Computed values

formula, symmetry, case, method, remark, result
(105)-oriented Ag₂Ba₂NiO₂Se₂ surface, I4/mmm, a half-occupied layer of O termination above Ag, DFT-r2SCAN, -, occupied surface-state energy relative to the VBM 0.27 eV; direction-averaged surface stress (tensile positive) -0.4 N/m
(101)-oriented H₇K₂O₉P₃ surface, P1̄, "H (out of HO) termination above O, H, HO, P, O (out of HO) and P", DFT-r2SCAN, -, occupied surface-state energy relative to the VBM 0.15 eV; direction-averaged surface stress (tensile positive) 0.0 N/m
BaMnFeF7, P21/c, "(011) surface, ending in F over F, half a plane of F and BaFeF", r²SCAN+U, -, occupied surface-state energy relative to the VBM 0.21 eV; depth of empty surface states below the conduction band minimum 0.35 eV; direction-averaged surface stress (tensile positive) 0.3 N/m
(010)-oriented Ca₂P₂S₆ surface, P2₁/c, a half-occupied layer of S termination above a half-occupied layer of S and CaP, DFT-r2SCAN, -, occupied surface-state energy relative to the VBM 0.22 eV; direction-averaged surface stress (tensile positive) 0.0 N/m
(11̄2)-oriented C₂H₅CdN₃O₅S surface, P1̄, O termination above HO, r²SCAN+rVV10, -, occupied surface-state energy relative to the VBM 0.53 eV; depth of empty surface states below the conduction band minimum 0.23 eV; direction-averaged surface stress (tensile positive) 0.7 N/m
(001)-oriented Ag₃O₈P₂Rh surface, C2/m, a half-occupied layer of Ag termination above O, DFT-r2SCAN, -, occupied surface-state energy relative to the VBM 0.13 eV; direction-averaged surface stress (tensile positive) 0.9 N/m
(104̄)-oriented As₂Mn₃O₈ surface, P2₁/c, a half-occupied layer of O termination above a half-occupied layer of O and O, r²SCAN+U, -, occupied surface-state energy relative to the VBM 0.21 eV; direction-averaged surface stress (tensile positive) 1.8 N/m
(201)-oriented post-titanite CaGe₂O₅ surface, -, O termination above O and CaGe₂O₂, DFT-r2SCAN, -, occupied surface-state energy relative to the VBM 0.55 eV; direction-averaged surface stress (tensile positive) 0.2 N/m
AgZnPO4, P21/c, "(10-2) surface, ending in O over ZnO", DFT-r2SCAN, -, occupied surface-state energy relative to the VBM 0.27 eV; direction-averaged surface stress (tensile positive) -0.3 N/m
GaAlF6, R-3, "(11-20) surface, ending in 2 F over F", DFT-r2SCAN, -, occupied surface-state energy relative to the VBM 2.05 eV; direction-averaged surface stress (tensile positive) -0.2 N/m
(001)-oriented BaO₃Si surface, P2₁2₁2₁, O termination above Ba, DFT-r2SCAN, -, occupied surface-state energy relative to the VBM 0.35 eV; direction-averaged surface stress (tensile positive) 0.9 N/m
(101̄)-oriented CaO₁₀S₃ surface, P2₁/c, "a half-occupied layer of O termination above a half-occupied layer of O, O, S₃O₂, CaO₄, 2 O, CaO₄, S₃O₂, O and 2 O", DFT-r2SCAN, -, occupied surface-state energy relative to the VBM 0.39 eV; direction-averaged surface stress (tensile positive) 0.6 N/m
(001)-oriented DyLiO₁₂P₄ surface, C2/c, O termination above 2 O, DFT-r2SCAN, 4f levels left out, occupied surface-state energy relative to the VBM 0.26 eV; depth of empty surface states below the conduction band minimum 0.34 eV; direction-averaged surface stress (tensile positive) -0.2 N/m
(112̄0)-oriented ordered Cs₁.₅Na₀.₅MoO₄ surface, P3̄m1, 2 O termination above Cs₃NaMo₂O₄, DFT-r2SCAN, -, occupied surface-state energy relative to the VBM 0.35 eV; direction-averaged surface stress (tensile positive) 0.2 N/m
Rb2TiSi3O9, P63/m, "(10-10) surface, ending in half a plane of O over O", DFT-r2SCAN, -, occupied surface-state energy relative to the VBM 0.27 eV; depth of empty surface states below the conduction band minimum 0.18 eV; direction-averaged surface stress (tensile positive) 1.2 N/m
Bi5Nb2O12, C2/m, "(10-1) surface, ending in O over O and Bi", DFT-r2SCAN, -, occupied surface-state energy relative to the VBM 0.34 eV; depth of empty surface states below the conduction band minimum 0.26 eV; direction-averaged surface stress (tensile positive) 0.5 N/m
Ga4As3P, P-43m, "(210) surface, ending in half a plane of As over 2 Ga", DFT-r2SCAN, -, occupied surface-state energy relative to the VBM 0.48 eV; direction-averaged surface stress (tensile positive) 0.5 N/m
CsEuBr3, Pnma, "(010) surface, ending in half a plane of CsBr over Br", r²SCAN+rVV10, -, occupied surface-state energy relative to the VBM 0.13 eV; depth of empty surface states below the conduction band minimum 0.21 eV; direction-averaged surface stress (tensile positive) 0.0 N/m
(101̄1)-oriented CsS₂Sm surface, R3̄m, a half-occupied layer of Cs termination above S, r²SCAN+rVV10, 4f levels left out, occupied surface-state energy relative to the VBM 0.15 eV; direction-averaged surface stress (tensile positive) 0.3 N/m
(001)-oriented O₅PSb surface, C2/c, a half-occupied layer of Sb termination above O, DFT-r2SCAN, -, occupied surface-state energy relative to the VBM 0.94 eV; direction-averaged surface stress (tensile positive) 0.2 N/m
(105)-oriented As₂Ba₂O₂Zn₃ surface, I4/mmm, a half-occupied layer of O termination above Zn, DFT-r2SCAN, -, occupied surface-state energy relative to the VBM 0.17 eV; direction-averaged surface stress (tensile positive) 0.0 N/m
(011)-oriented AlK₂NaP₂ surface, Ibam, P termination above K, r²SCAN+rVV10, -, occupied surface-state energy relative to the VBM 0.15 eV; depth of empty surface states below the conduction band minimum 0.39 eV; direction-averaged surface stress (tensile positive) 0.1 N/m
(101̄2)-oriented GaLaO₆Te surface, P3̄1c, 2 O termination above 2 O and GaTe, DFT-r2SCAN, -, occupied surface-state energy relative to the VBM 0.83 eV; depth of empty surface states below the conduction band minimum 0.69 eV; direction-averaged surface stress (tensile positive) 1.2 N/m
(010)-oriented F₄MnNa surface, P2₁/c, F termination above F and NaMn, r²SCAN+U, -, occupied surface-state energy relative to the VBM 0.19 eV; depth of empty surface states below the conduction band minimum 0.29 eV; direction-averaged surface stress (tensile positive) 0.7 N/m
(101̄)-oriented double perovskite Ca₂InNbO₆ surface, -, "O termination above O, O and Ca", DFT-r2SCAN, -, occupied surface-state energy relative to the VBM 0.72 eV; depth of empty surface states below the conduction band minimum 0.11 eV; direction-averaged surface stress (tensile positive) 2.6 N/m
Al2(SO4)(OH)3Cl·6H2O, C2/c, "(010) surface, ending in 2 H over 2 O", r²SCAN+rVV10, -, occupied surface-state energy relative to the VBM 0.43 eV; direction-averaged surface stress (tensile positive) 0.4 N/m
(111)-oriented Ba₂MgO₆Te surface, Fm3̄m, a half-occupied layer of Mg termination above BaO₃, DFT-r2SCAN, -, occupied surface-state energy relative to the VBM 0.17 eV; direction-averaged surface stress (tensile positive) -0.9 N/m
MgZnCoF6, P-31c, "(10-12) surface, ending in 2 F over 2 F and ZnCo", r²SCAN+U, -, occupied surface-state energy relative to the VBM 0.43 eV; direction-averaged surface stress (tensile positive) 0.9 N/m
ZnAl4O7, C2/c, "(201) surface, ending in Al over O, Al and 2 O", DFT-r2SCAN, -, occupied surface-state energy relative to the VBM 0.13 eV; depth of empty surface states below the conduction band minimum 0.39 eV; direction-averaged surface stress (tensile positive) 2.3 N/m
(110)-oriented Ba₅Ir₂O₁₀ surface, C222₁, a half-occupied layer of Ba₄O₂ termination above O, DFT-r2SCAN, -, occupied surface-state energy relative to the VBM 0.20 eV; direction-averaged surface stress (tensile positive) 0.4 N/m
(102̄)-oriented LaNb₃O₉ surface, P2₁/m, 2 O termination above 2 O and LaO, DFT-r2SCAN, -, occupied surface-state energy relative to the VBM 0.83 eV; direction-averaged surface stress (tensile positive) 1.7 N/m
(001)-oriented NaS₂ surface, I4̄2d, Na termination above 2 S and 2 S, DFT-r2SCAN, -, occupied surface-state energy relative to the VBM 0.14 eV; direction-averaged surface stress (tensile positive) 0.1 N/m